Calculations on Dy6MoO12 in P21/c with DFT (r2SCAN) yield a volume of 13.6 Å³ per atom.

Calculations on Gd4MgRu in F-43m with DFT (r2SCAN) yield a volume of 27.7 Å³ per atom.

Calculations on Li3Sn3S8 in R-3m with r2SCAN+rVV10 yield a volume of 20.8 Å³ per atom.

Calculations on LaSbO4 in P21/c with hybrid DFT (HSE06) yield a volume of 13.7 Å³ per atom.